First-principles data

hydroxylated wurtzite ZnO(0001) (5.6 bridging OH/nm²), surface Zn atom (bonded to 4 O; 1.3 Å below the adsorbate-free surface's top heavy atom; one of 3 alike) beside reacted AlMe3 (split into C2H6Al (on O) and CH3 (on Zn)), areal coverage of 0.92 per square nanometer / PBEsol ΔSCF on r2SCAN+rVV10 geometries (remark: its lab check passed, but had no case like this; the slab has an unscreened polarization field; the slab's own field lowers the top's lines by roughly 0.2 eV against the substrate's; other products may be lower) / Zn 2p3/2 relative binding energy (substrate line set to zero): 0.28 eV